First-principles data

r2SCAN meta-GGA gives tetragonal titanium manganese silicide Ti<sub>2</sub>MnSi<sub>2</sub> (P4/mbm) a slope of ln(magnetic moment) vs. ln(volume) of 1.58 and a bulk modulus of 134 GPa. r2SCAN meta-GGA gives tetragonal V<sub>2</sub>Co<sub>3</sub>Zn intermetallic (P4/mmm) a slope of ln(magnetic moment) vs. ln(volume) of 1.07 and a bulk modulus of 189 GPa. r2SCAN meta-GGA gives V2Cr3 (I4/mmm) a slope of ln(magnetic moment) vs. ln(volume) of 3.69 and a bulk modulus of 117 GPa. r2SCAN meta-GGA gives tetragonal MnPt<sub>8</sub> intermetallic (I4/mmm) a slope of ln(magnetic moment) vs. ln(volume) of 0.83 and a bulk modulus of 250 GPa. r2SCAN meta-GGA predicts that cubic manganese iron rhodium silicide MnFeRhSi (F-43m) has a slope of ln(magnetic moment) vs. ln(volume) of 1.59 and a bulk modulus of 179 GPa. r2SCAN meta-GGA predicts that triclinic ScHf<sub>2</sub>Mn<sub>9</sub> intermetallic (P1) has a slope of ln(magnetic moment) vs. ln(volume) of 1.17 and a bulk modulus of 69.5 GPa. r2SCAN+U gives Ag3MnF6 (P21/c) a slope of ln(magnetic moment) vs. ln(volume) of 0.02 and a bulk modulus of 53.8 GPa. r2SCAN meta-GGA predicts that monoclinic strontium cobalt manganese nitride Sr<sub>8</sub>CoMn<sub>2</sub>N<sub>8</sub> (C2/m) has a slope of ln(magnetic moment) vs. ln(volume) of 0.47 and a bulk modulus of 65.8 GPa. r2SCAN+rVV10 predicts that tetragonal cobalt manganese sulfide CoMnS<sub>2</sub> (P-4m2) has a slope of ln(magnetic moment) vs. ln(volume) of 0.18 and a bulk modulus of 23.1 GPa. r2SCAN meta-GGA predicts that orthorhombic Ca<sub>2</sub>Ni<sub>9</sub>Ga intermetallic (Cmmm) has a slope of ln(magnetic moment) vs. ln(volume) of 1.73 and a bulk modulus of 134 GPa. r2SCAN meta-GGA predicts that cubic TiRhZn<sub>4</sub> intermetallic (F-43m) has a slope of ln(magnetic moment) vs. ln(volume) of 0.68 and a bulk modulus of 143 GPa. r2SCAN meta-GGA predicts that Ni4In (I4/m) has a slope of ln(magnetic moment) vs. ln(volume) of 2.81 and a bulk modulus of 168 GPa.